Calculated properties

| formula | case | theory | pair binding energy (energy cost of separating the pair) for In_{Hf} (q = 0) + Sc_{Hf} (q = 0) ⇌ (In_{Hf}-Sc_{Hf}) (q = 0) [eV] | pair binding energy (energy cost of separating the pair) for In_{Hf} (q = 0) + Sc_{Hf} (q = -1) ⇌ (In_{Hf}-Sc_{Hf}) (q = -1) [eV] | pair binding energy (energy cost of separating the pair) for In_{Hf} (q = -1) + Sc_{Hf} (q = -1) ⇌ (In_{Hf}-Sc_{Hf}) (q = -2) [eV] |
|---|---|---|---|---|---|
| monoclinic hafnium dioxide | Sc_{Hf}–In_{Hf} | PBE0 | 0.21 | 0.18 | -0.17 |